Calculated properties

HSE06 gives Sn_Sb in tetragonal Cd₂La₂PSbO₂ [#99] (1 in 4) a calculated energy separation between the highest filled and lowest empty states of 0.000 eV and a highest spin magnetic moment among all atomic sites of 0.239 μ_B.

Experiment gives bulk BiCsS2 (β, CsSbS2 type, P21/c) a band gap of 1.43 eV. HSE06 predicts that β-BiCsS₂(001) (3.6 Å film) has a calculated smallest direct gap of 2.948 eV.